Computed values

- a-InGaZnO (In:Ga:Zn = 4:1:1), H atom (neighbours In at 1.86 Å (which has 5 O), In at 1.90 Å (5 O); nearest O at 2.35 and 2.46 Å) at an O vacancy with one H 4.0 Å away (charge 0; as H on metal; the missing O was bonded to 3 In and 1 Ga; the metals nearest to the vacant site are In at 1.8 Å, In at 1.9 Å, In at 2.5 Å, In at 3.3 Å and In at 3.4 Å): r2SCAN (remark: not checked against measurements; a learned potential made the glass; it may ionize in a larger cell; this form is never the stable one in HSE06) isotropic ¹H hyperfine coupling 17.8 MHz, principal ¹H hyperfine value (smallest in size) 16.6 MHz, principal ¹H hyperfine value (middle in size) 17.2 MHz, principal ¹H hyperfine value (largest in size) 19.5 MHz
- a-InGaZnO (In:Ga:Zn = 1:3:2), H that isn't a hydroxyl's at an O vacancy holding one H (charge 0; with one electron trapped on metals): r2SCAN (remark: not checked against measurements; a learned potential made the glass; such forms are almost never the stable ones; some sites may ionize in a larger cell; some sites have a separate and much higher structure than the next lower charge's) isotropic ¹H hyperfine coupling (mean over the 7 sites where it's bonded to 1 Ga and 1 Zn) 74 MHz, isotropic ¹H hyperfine coupling (mean over the 3 sites where it's bonded to 1 In and 1 Ga) 108 MHz
- amorphous GaZnO_x (Ga/Zn = 1/2), H atom (neighbours Ga at 1.70 Å (which has 3 O), Zn at 1.74 Å (2 O); nearest O at 2.56 and 2.90 Å) at an O vacancy holding one H (charge 0; as H on metal; the missing O was bonded to 2 Ga and 1 Zn; nearest metals Zn at 1.6 Å, Ga at 1.9 Å, Ga at 2.1 Å, Zn at 3.1 Å and Zn at 3.5 Å): HSE06 on r2SCAN geometries (remark: not checked against measurements; a learned potential made the glass; this form is never the stable one in HSE06) isotropic ¹H hyperfine coupling 97 MHz, principal ¹H hyperfine value (smallest in size) 92.0 MHz, principal ¹H hyperfine value (middle in size) 95.0 MHz, principal ¹H hyperfine value (largest in size) 106 MHz
- amorphous InGaO_x (In/Ga = 1/2), H that isn't a hydroxyl's at an O vacancy holding one H (charge 0; with one electron trapped on metals): r2SCAN (remark: not checked against measurements; a learned potential made the glass; such forms are almost never the stable ones; some sites may ionize in a larger cell; some sites have a separate and much higher structure than the next lower charge's) isotropic ¹H hyperfine coupling (mean over the 8 sites where it's bonded to 1 In and 1 Ga) 52 MHz
- a-InGaZnO (In:Ga:Zn = 2:1:3), H atom (neighbours Zn at 1.66 Å (which has 2 O), In at 1.79 Å (5 O); nearest O at 2.62 and 2.64 Å) at an O vacancy with one H 3.0 Å away (charge 0; as H on metal; the missing O was bonded to 2 In and 2 Zn; the metals nearest to the vacant site are In at 1.8 Å, Zn at 2.1 Å, Zn at 2.1 Å, Zn at 2.5 Å and Zn at 3.4 Å): LAK on r2SCAN geometries (remark: not checked against measurements; a learned potential made the glass; the structure isn't a minimum in HSE06; this form is never the stable one in HSE06) isotropic ¹H hyperfine coupling 18.8 MHz, principal ¹H hyperfine value (smallest in size) 17.1 MHz, principal ¹H hyperfine value (middle in size) 17.6 MHz, principal ¹H hyperfine value (largest in size) 21.6 MHz
- amorphous InGaZnO₄ generated with a cooling rate of 3 K/ps, H atom (neighbours Ga at 1.62 Å (which has 3 O), Zn at 1.96 Å (4 O); nearest O at 2.50 and 2.75 Å) at an O vacancy holding one H (charge 0; as H on metal; the missing O was bonded to 1 In, 1 Ga and 2 Zn; nearest metals Ga at 2.0 Å, In at 2.1 Å, Zn at 2.1 Å, Ga at 2.9 Å and Zn at 3.3 Å): LAK on r2SCAN geometries (remark: not checked against measurements; a learned potential made the glass; this form is never the stable one in HSE06) isotropic ¹H hyperfine coupling 37.7 MHz, principal ¹H hyperfine value (smallest in size) 33.6 MHz, principal ¹H hyperfine value (middle in size) 35.8 MHz, principal ¹H hyperfine value (largest in size) 43.8 MHz